O8 Pb3 Sb2 (space group #12) by DFT-HSE06 → calculated min. direct gap 3.344 eV
HgCd3Se2Te2 (space group R3m) by r2SCANh → calculated min. direct gap 0.707 eV